Computed values

DFT (r2SCAN) gives Au2 Ge2 Np1 (C2/m) a theoretical density of 12.57 g/cm³, a cohesive energy per atom of 4.23 eV per atom and a D(EF) of 0.40 per eV per atom.
DFT (r2SCAN) predicts that Ca1 Ge2 Zn2 (I4/mmm) has a theoretical density of 5.47 g/cm³, a cohesive energy per atom of 2.93 eV per atom and a D(EF) of 0.21 per eV per atom.